Computed values

| Formula | System | Theory | Remark | Result |
|---|---|---|---|---|
| Si$_{0.75}$Ge$_{0.25}$(110)/SiO$_2$ heterostructure with the Si$_{0.75}$Ge$_{0.25}$ epitaxially strained to Si | Ge atom (bonded to 2 Si at 2.42 to 2.53 Å and 1 Ge at 2.47 Å; 2.0 Å from the defect's centre; 6.3 Å into the Si0.75Ge0.25 from the interface) at a Si vacancy (charge 0; 4.5 Å into the Si0.75Ge0.25 from the interface) in a stack | HSE06 ΔSCF | atoms' shifts narrowly missed their lab check; one small model of the interface | core-level Ge 2p binding-energy shift (relative to the same atom without the defect) 0.12 eV |
| substitutional Sn impurity at a lattice site 1.4 Å beneath the (100) surface of Mo | - | r²SCAN+rVV10 on rescaled rev-vdW-DF2 geometries | the same calculation in rev-vdW-DF2 missed its lab check on pure metals | substitution energy (Sn taken from solid α-Sn, Mo returned to solid Mo) 0.43 eV; segregation energy (from the like site 4.6 Å deep, negative if this site is favored) -0.53 eV |
| Mg1 O1 | B$_{Mg}$ defect, charge 0, spin 1/2, about C3v symmetry, nucleus: Mg with 6 O at 2.03 to 2.12 Å and 1 B at 2.53 Å, 2.53 Å from the atom with the most spin, mean of 3 alike | PBEsol on HSE06 geometries | - | quadrupole coupling eQVzz/h of ²⁵Mg -1.25 MHz; net spin on the atom (in its Voronoi cell) 0.008 electrons |
| OH-terminated amorphous SiO$_2$ (4.1 OH nm⁻²) | Mo(CO)6 adsorbed on a full inhibitor layer of trimethoxy(phenyl)silane (bound by SiPh(OMe)3 + H* → SiC8H11O2* + CH4O; 2.1 per nm²), less one molecule per cell,, 1.45 nm² cell, gas at 10 Pa | transition-state theory on r²SCAN+rVV10 | not checked against measurements; one patch of a glass that a learned potential made; the reference layer relaxed to a lower form; the slab has a lower form; with estimated vibrations | log10 of the equilibrium fractional coverage by the intact molecule, ignoring reactions (250 °C) -6.3 |